First-principles data

Compound, System, Functional, Remark, net Bader charge on the reacting Ga atom at the saddle point [e], net Bader charge on the reacting F atom at the saddle point [e], net Bader charge on the reacting H atom at the saddle point [e]
GaN(0001) with 3 F per 4 outermost Ga atoms, "ligand transfer F* + Hhfac → hfac* + HF, which hands hfac to a top Ga atom (originally bonded to 3 N and 3 F), 1.40 nm² surface cell", r2SCAN+rVV10, the polar slab has an unscreened field, 1.87, -0.75, 0.76